Calculated properties

HSE gives Os substituting for Al (OsAl) in wurtzite aluminum nitride (charge -2, spin 3/2, about C3v symmetry, nucleus: Al with 4 N at 1.83 to 1.91 Å, 3.36 Å from the atom with the most spin, mean of 3 alike) an aluminum-27 nuclear quadrupole coupling eQV_zz/h of -4.82 MHz, a nuclear quadrupole coupling asymmetry η of 0.01, a Voronoi spin population of the atom of 0.011 electrons, a site-projected net spin of s character (PAW sphere) of 0.002 electrons, an atomic p spin population ρ_p (PAW sphere) of 0.003 electrons and a N_d↑ − N_d↓ in the atom's PAW sphere of 0.003 electrons.

DD-PBE0 on HSE06 geometries gives Hf on Al's site next to Hf on Al's site in alpha-Al2O3 (space group R-3c) (charge +1, spin 1/2, about D3 symmetry, nucleus: Al with 6 O at 1.84 to 1.97 Å, 3.27 Å from the atom with the most spin, mean of 6 alike) an aluminum-27 nuclear quadrupole coupling eQV_zz/h of 2.32 MHz and a Voronoi spin population of the atom of 0.000 electrons.